[rev-vdW-DF2//r2SCAN+rVV10] (101) surface of α-cristobalite SiO2 with 4.9 Q³ silanols per nm², reaction O-H* + GaCl3 → O-GaCl2* + HCl (first ligand exchange), 1.63 nm² supercell (remark: r2SCAN+rVV10 missed its lab check on barriers): activation energy from the adsorbed state = 0.78 eV, relative energy of the TS (separated reactants = 0) = -0.35 eV, reverse energy barrier from the product state before desorption = 0.40 eV
[HSE06-D3(BJ)//r2SCAN+rVV10] (100)-oriented germanium (2×1 surface, 1 OH + 1 H on each dimer, all OH on one side of the dimer row), etch step (*Ge)2(*GeH)Ge(OH) + HCl(g) → (*Ge)2(*GeH)GeCl + H2O(g) (HCl replacing OH), at the Ge whose 1.80 Å bond ruptures, initially bound to O at 1.80 Å and to Ge at 2.44, 2.45 and 2.52 Å, lateral cell area 1.28 nm² (remark: r2SCAN+rVV10 missed its lab check on barriers; a higher saddle may lie on the way; a proton is already shared or passed in the adsorbed state; the saddle covers only a later part of the step): activation energy from the adsorbed state = 0.18 eV
[HSE06-D3(BJ)//r2SCAN+rVV10] bare Si(100)-p(2×2), buckled-dimer reconstruction, reaction SiCl3* → SiCl2* + Cl* (further dissociation; following Si2Cl6 → SiCl3* + SiCl3*; the grafted Si is bonded to one Si of the surface; SiCl3 = trichlorosilyl), 1.18 nm² surface cell (remark: not checked against measurements; the path was followed in a higher electronic state): energy barrier = 0.80 eV, reverse reaction barrier = 1.18 eV